Computed values

Sn₆Cu₅Au in P3̄m1, trigonal by r²SCAN => D(E) averaged from about 0.4 eV below to about 0.4 eV above EF 0.313 states/eV per atom